Formula & Symmetry & Theory & Result \\
\hline
Sr$_{3}$YRhO$_{6}$ & R-3c & DFT-HSE06 & calculated minimum direct band gap 4.16 eV \\
Rb$_{2}$PtP$_{2}$ & Cmcm & DFT-r2SCAN & optical dielectric constant 7.00 \\
CsBr$_{2}$F & P4/mmm & r2SCAN+rVV10 & magnetic moment per atom 0.00 μB/atom \\
ZnCl$_{2}$ & I4/mcm & DFT-HSE06 & calculated minimum direct band gap 5.76 eV \\
Na2CuSbBr6 & R3 & DFT-r2SCAN & optical dielectric constant 4.07 \\
Na$_{4}$Sn$_{3}$O$_{8}$ & P4$_{1}$32 & DFT-r2SCAN & enthalpy of formation -1.88 eV atom⁻¹ \\
BaSeO$_{4}$ & I4$_{1}$/a & DD-r2SCANH with spin-orbit coupling & calculated band gap E$_{g}$ 8.03 eV \\
HfWN & P4/nmm & DFT-r2SCAN & D$_{calc}$ 15.75 g/cc; E$_{coh}$ per atom 7.58 eV atom⁻¹; N(E$_{F}$) 0.421 per eV per atom \\
In3SnPSe3 & P3m1 & rev-vdW-DF2 & D$_{calc}$ 5.22 g/cc; energy above the lowest-energy combination of other phases 64 meV/atom \\
LiSi$_{2}$P$_{3}$ & Cc & r2SCAN+rVV10 & V/N 18.7 A^3/atom \\
antifluorite Na$_{2}$O & - & r2SCAN+rVV10 & wavenumber of the softest optical phonon 248 cm⁻¹; top of the phonon spectrum at Γ with the LO–TO correction applied 455 cm⁻¹; vibrational frequency of sodium moving in phase with its own copies 219 cm⁻¹ \\
USnTe & P4/nmm & DFT-PBEsol & magnetic moment per atom 0.00 μB/atom \\